Calculated properties

At the RPBE//r2SCAN+rVV10 level, the etch step *TiCl2 + *Cl → TiCl3(g) (the Ti is an adatom, and takes Cl from the terrace) on Ti(0001) with 5.1×10¹⁴ cm⁻² Cl adsorbed on the terrace (surface area of 1.19 nm² per cell) (remark: not checked against measurements; a higher saddle may lie on the way; its electronic state is in doubt; r2SCAN+rVV10's magnetism here may be an artefact; the product is barely a minimum) shows an energy barrier of the back reaction from the adsorbed products of 0.00 eV.

At the HSE06-D3(BJ)//r2SCAN+rVV10 level, the reaction BH3(g) → BH2* + H* (dissociative adsorption) at the two atoms of one dimer (bare Ge and bare Ge) on clean Ge(001)-2×1, strained by −3.0% in its plane (2.41 nm² cell) (remark: r2SCAN+rVV10 missed its lab check on barriers; other bonds change too) shows an activation energy of the reverse reaction of 0.16 eV.

At the RPBE//r2SCAN+rVV10 level, the reaction O-H* + O-Sn(NMe2)3* → (O)2Sn(NMe2)2* + HNMe2 (later ligand exchange; following O-H* + Sn(NMe2)4 → O-Sn(NMe2)3* + HNMe2; the grafted Sn is bonded to two O of the surface) on amorphous InGaZnO4 with 6.9 OH per nm² (1.16 nm² cell) (remark: r2SCAN+rVV10 missed its lab check on barriers; one patch of a glass that a learned potential made; other bonds change too) shows a reverse barrier height with respect to the products in their adsorbed state of 0.12 eV and an overall activation energy, largest rise from any state to a later one, with desorption included of 1.06 eV.

According to RPBE//r2SCAN+rVV10, the reaction C2H5* → H* + C2H4(g) (β-hydride elimination; the group's β H atom goes to a surface As atom that is bonded to its site) at the two atoms of one dimer (As-C2H5 and bare As) on otherwise clean GaAs(001)-c(4×4)β (mid-block dimer, 1.28 nm² periodic cell) (remark: not checked against measurements; a higher saddle may lie on the way; a lower path may exist; other bonds change too; the saddle covers only part of the step) has a reverse barrier height with respect to the products in their adsorbed state of 0.47 eV.

At the HISS level, a defect-free O site near the amorphous Al2O3/bixbyite In2O3(001) heterointerface (1.2 Å into the amorphous Al2O3 from interface 1, total charge +1, reaction: O-H → H on another O, sought towards the channel's middle) (remark: one path at one site in one model; the products have a lower arrangement; not checked against measurements) shows a reverse reaction barrier of 0.18 eV and an E_FS − E_IS of 1.12 eV.

At the rev-vdW-DF2//r2SCAN+rVV10 level, the etch step *AlCl + HCl(g) → *AlCl-Cl + H (on 1 Cl) (HCl splitting its H-Cl bond) on chlorinated α-Al2O3(0001), with 5.1 terminal Cl and 5.1 bridging OH per nm² (1.37 nm² cell) (remark: not checked against measurements; other bonds change too; the product isn't quite the equation's) shows a reverse barrier height of 0.53 eV.

At the HSE level, a normal In-O bond near the amorphous SiO2/amorphous InGaZnO4 interface (model 2) (0.4 Å into the amorphous SiO2 from interface 1, total charge 0, reaction: In-O + H2O → In-OH + H-O) (remark: one path at one site in one model; the bonds that change differ from those named; an end point may not be fully relaxed; may include a change elsewhere in the stack; not checked against measurements) shows a reverse reaction barrier of 0.20 eV.

According to r2SCAN+rVV10, the etch step (*Si)Si(OH)3 + H2O(g) → *SiH + Si(OH)4(g) (H2O breaking the last Si-Si back bond; once the site has reacted with 2 H2O) on Si0.5Ge0.5(100)-(2×1), with one H on each dimer atom (at the Si that starts bonded to O at 1.63, O at 1.64, O at 1.65 and Si at 2.36 Å, whose 2.36 Å bond breaks, 1.22 nm² cell) (remark: this method missed its lab check on barriers; may include the relief of strain in an etched pit; one random arrangement of the alloy) has an energy barrier for the back reaction from the adsorbed product complex of 2.58 eV.

At the ωB97M-V//r2SCAN+rVV10 level, the etch step (*Ge)2(*GeH)SiF + HF(g) + H2O(g) → (*Ge)(*GeH)SiF2 + *GeH + H2O(g) (HF breaking the Si-Ge back bond, with H2O as the proton's relay; Ge in place of three of the site's Si neighbours) on dimer-reconstructed Si(100)-(2×1) surface with each dimer atom capped by one H (surface area of 1.18 nm² per cell) (remark: r2SCAN+rVV10 missed its lab check on barriers; a higher saddle may lie on the way; the saddle covers only a later part of the step; the saddle covers only part of the step) shows an energy barrier of the back reaction from the adsorbed products of 1.51 eV.

According to r²SCAN, an O vacancy near the interface of amorphous HfO2 on amorphous InGaZn4O7 (6.6 Å into the amorphous InGaZn4O7 from interface 2, total charge +1, reaction: H in the O vacancy → the vacancy + H on a nearby anion) (remark: one path at one site in one model; an end point may not be fully relaxed; the products have a lower arrangement; not checked against measurements) has a reverse reaction barrier of 0.91 eV.

According to ωB97M-V//r2SCAN+rVV10, the reaction NH3(g) → NH2* + H* (dissociative adsorption; NH2 goes to the Al atom and H to the N atom) at two bonded surface atoms (bare Al and bare N) on GaN(10-10) clean surface (A = 1.32 nm² per surface cell) (remark: r2SCAN+rVV10 missed its lab check on barriers; a state may be no true minimum) has an activation energy of the reverse reaction of 1.29 eV.

According to HSE06-D3(BJ)//r2SCAN+rVV10, the etch step *TiCl2 + HCl(g) → *TiCl2-Cl + H (on 1 O) (HCl splitting its H-Cl bond) on Cl-terminated rutile TiO2(110) with terminal and bridging chlorine coverages of 2.6 and 2.6 nm⁻², respectively (initial bond lengths of one Ti at the site: Ti–O 1.83, 1.84, 1.96, 2.01 Å and Ti–Cl 2.47, 2.50 Å, 1.15 nm² cell) (remark: not checked against measurements; a higher saddle may lie on the way; includes the strain of a crowded layer; other bonds change too; sensitive to the slab's thickness; the product isn't quite the equation's; the saddle covers only a later part of the step; the saddle covers only part of the step) has an activation energy of the reverse reaction of 1.01 eV.

At the r2SCAN+rVV10 level, the reaction O-H* + SiMe3(NMe2) → O-SiMe3* + HNMe2 (first ligand exchange) on hydroxylated monoclinic HfO2(-111), with 2.3 terminal OH, 2.3 bridging OH and 2.3 H2O per nm² (in-plane supercell area of 1.31 nm²) (remark: this method missed its lab check on barriers; a higher saddle may lie on the way; a lower path may exist; the by-product is still bonded) shows a back-reaction barrier from the surface-bound products of 0.14 eV.

At the HISS level, normal O site near the interface of an amorphous Al2O3 film on amorphous InGaZnO4 (1.2 Å into the amorphous Al2O3 from interface 1, total charge +1, reaction: O-H → H on another O, sought towards the channel's middle) (remark: one path at one site in one model; the products have a lower arrangement; not checked against measurements) shows a reverse reaction barrier of 1.13 eV and an E_FS − E_IS of -0.76 eV.

According to ωB97M-V//r2SCAN+rVV10, the reaction O-Hf(C5H5)(NMe2)2* + H2O → O-Hf(C5H5)(NMe2)(OH)* + HNMe2 (co-reactant's ligand exchange; following O-H* + HfCp(NMe2)3 → O-Hf(C5H5)(NMe2)2* + HNMe2; the grafted Hf is bonded to one O of the surface) on amorphous Ta2O5 with 4.7 OH per nm² (1.27 nm² cell) (remark: r2SCAN+rVV10 missed its lab check on barriers; a higher saddle may lie on the way; a lower path may exist; one patch of a glass that a learned potential made; other bonds change too; the barrier may be largely the molecule's release from another site) has a reverse barrier height with respect to the products in their adsorbed state of 1.18 eV and an overall activation energy, largest rise from any state to a later one, with desorption included of 1.40 eV.

According to HSE, a Si dangling bond (backed by two Si and one O) near the interface of HfO2/SiO2 on Si(001) (0.5 Å into the Si from interface 4, the lower (001) face of Si against SiO2, total charge 0, reaction: Si-H + NH3 → Si-NH2 + H2) (remark: one path at one site in one model; the products have a lower arrangement; not checked against measurements) has a reverse reaction barrier of 1.02 eV.

According to r2SCAN+rVV10, the etch step (*O)2SiF2 + ClF3(g) → (*O)SiF3 + *OClF2 (ClF3 breaking the Si-O back bond) on α-quartz SiO2(0001) with 9.7 F per nm² (1.44 nm² cell) (remark: this method missed its lab check on barriers; a lower path may exist; other bonds change too) has an activation energy of the reverse reaction of 0.60 eV.

At the HISS level, normal O site near the interface of an amorphous HfO2 film on amorphous InGaZnO4 (4.0 Å into the amorphous InGaZnO4 from interface 1, total charge +1, reaction: O-H → H on another O, sought towards the channel's middle) (remark: one path at one site in one model; an end point may not be fully relaxed; may include a change elsewhere in the stack; not checked against measurements) shows a reverse reaction barrier of 0.34 eV.

According to r2SCAN+rVV10, the •Si≡C3 defect near the interface of SiO2 on polar-face 4H-SiC in model 2 (0.7 Å into the 4H-SiC from interface 1, the Si face, (0001), of 4H-SiC against SiO2, total charge 0, reaction: Si• + H2 → Si-H + H) (remark: one path at one site in one model; the end is hardly a minimum; the same calculation in HSE06 missed its lab check) has a reverse reaction barrier of 0.02 eV and an E_FS − E_IS of 0.55 eV.

According to LC-ωPBE, a silicon dangling bond back-bonded to three nitrogen atoms near the interface of Si3N4 on polar Al0.25Ga0.75N faces (5.1 Å into the amorphous Si3N4 from interface 2, the N face, (000-1), of Al0.25Ga0.75N against Si3N4, total charge 0, reaction: Si• + HF → Si-F + H) (remark: one path at one site in one model; a higher saddle may be missing; more than one step, with one saddle converged; not checked against measurements) has a reverse reaction barrier of 0.87 eV.

According to r2SCAN+rVV10, the etch step *GaCl + *N + HF(g) + HF(g) → *GaCl-F + *N-H + HF(g) (HF splitting its H-F bond over GaCl and N, with a second HF as the proton's relay) on GaN(0001), with three Cl for every four top Ga atoms (at a site where one N atom starts bonded to Ga at 1.93, Ga at 1.94, Ga at 1.95, Ga at 1.98 Å, 1.05 nm² cell) (remark: not checked against measurements; a higher saddle may lie on the way; other bonds change too; the polar slab has an unscreened field; the product isn't quite the equation's; the saddle covers only a later part of the step; the saddle covers only part of the step) has an E_a,reverse relative to an intermediate of 0.78 eV.

According to r²SCAN, an O vacancy near the interface of amorphous HfO2 on amorphous SiO2 (0.6 Å into the amorphous HfO2 from interface 2, total charge +1, reaction: H in the O vacancy → the vacancy + H on a nearby anion) (remark: one path at one site in one model; an end point may not be fully relaxed; the end is hardly a minimum; more than one step, with one saddle converged; the products have a lower arrangement; not checked against measurements) has a reverse reaction barrier of 0.00 eV.

According to RPBE//r2SCAN+rVV10, the etch step (*N)2(*NH)Si(NH2) + HF(g) → (*N)2SiF(NH2)···*NH2 (HF adding across the Si-N back bond (to *NH)) on amorphous Si3N4 with 4.3 NH2 and 4.3 NH per nm² (at the Si that starts bonded to N at 1.71, N at 1.71, N at 1.81 and N at 1.85 Å, 1.16 nm² cell) (remark: r2SCAN+rVV10 missed its lab check on barriers; a lower path may exist; its edge-sharing tetrahedra may be unusually reactive; one patch of a glass that a learned potential made; one site of one small amorphous model; other bonds change too; the surface is metastable, as it has a lower form) has a reverse barrier height of 3.62 eV.

At the r2SCAN+rVV10 level, an N DB with two Si back bonds near the Si3N4/GaN interfaces on the polar faces (2.4 Å into the amorphous Si3N4 from interface 2, the N face, (000-1), of GaN against Si3N4, total charge 0, reaction: N-H + H′2 → N-H′ + HH′) (remark: one path at one site in one model; an end point may not be fully relaxed; more than one step, with one saddle converged; not checked against measurements) shows a reverse reaction barrier of 1.16 eV.

According to HSE, oxygen vacancy near the a-HfO2/a-InGa3Zn2O8 interface (6.3 Å into the amorphous InGa3Zn2O8 from interface 1, total charge +2, reaction: H in the O vacancy + H on a nearby anion → the vacancy + H2) (remark: one path at one site in one model; the H2 is bound to the site; a doubtful saddle; the end is hardly a minimum; an unconfirmed saddle; not checked against measurements) has a reverse reaction barrier of 0.00 eV.

According to r2SCAN+rVV10, the etch step (*C)3Si(OH) + H2O(g) → (*C)2Si(OH)2 + *CH (H2O breaking the Si-C back bond) on SiC (4H polytype, (0001) surface, one OH on every top Si) (simulation cell of 0.98 nm²) (remark: this method missed its lab check on barriers; a higher saddle may lie on the way; on the hexagonally stacked one of this polytype's two terraces; the saddle covers only a later part of the step; the saddle covers only part of the step) has a reverse barrier height of 1.15 eV.

At the HISS level, an As• defect bonded to one each of Al, Ga and In near the Al2O3/In0.5Ga0.5As(001) (As-terminated) interface (1.1 Å into the In0.5Ga0.5As from interface 1, the upper As-terminated (001) face of In0.5Ga0.5As against Al2O3, total charge -1, reaction: As-H + H in a bond of the channel → bare As + H2) (remark: one path at one site in one model; the bonds that change differ from those named; the H2 is bound to the site; the end is hardly a minimum; not checked against measurements) shows a reverse reaction barrier of 0.03 eV and an E_FS − E_IS of 1.17 eV.

At the r²SCAN level, oxygen vacancy near the a-La2O3/a-SiO2 interface (1.8 Å into the amorphous La2O3 from interface 1, total charge 0, reaction: the O vacancy + H2 → 2 H on its cations) (remark: one path at one site in one model; the products have a lower arrangement; a lower spin state wasn't relaxed; not checked against measurements) shows a reverse reaction barrier of 2.47 eV and an E_FS − E_IS of -2.26 eV.

According to r²SCAN, oxygen vacancy near the a-Al2O3/a-InGaZn4O7 interface (6.4 Å into the amorphous InGaZn4O7 from interface 1, total charge +2, reaction: H in the O vacancy + H on a nearby anion → the vacancy + H2) (remark: one path at one site in one model; a doubtful saddle; no saddle lies above both ends; the products have a lower arrangement; not checked against measurements) has a reverse reaction barrier of 0.00 eV.

According to RPBE//r2SCAN+rVV10, the etch step *GaF3 + HCl(g) → *GaF3-Cl + H (on 1 O) (HCl splitting its H-Cl bond) on fluorinated β-Ga2O3(010), with 2.9 terminal F and 8.7 bridging F per nm² (simulation cell of 1.37 nm²) (remark: not checked against measurements; other bonds change too; the product isn't quite the equation's; the surface is metastable, as it has a lower form) has a reverse barrier height of 1.64 eV.

According to r2SCAN+rVV10, the etch step *OH + *OH → *O + H2O(g) (H2O forming from OH and a neighbouring OH; once the site has reacted with 2 HBr) on bare m-ZrO2(-111) surface (surface area of 1.33 nm² per cell) (remark: not checked against measurements; a higher saddle may lie on the way; the initial surface may have a lower form; the saddle covers only a later part of the step; the saddle covers only part of the step) has an energy barrier of the back reaction from the adsorbed products of 0.42 eV.

At the r²SCAN level, an N dangling bond (backed by two Si) near the interface of nitrided SiO2 on Si(001) (1.9 Å into the amorphous SiO2 from interface 2, total charge -1, reaction: N-H → bare N + H in a nearby bond) (remark: one path at one site in one model; the products have a lower arrangement; not checked against measurements) shows a reverse reaction barrier of 0.16 eV.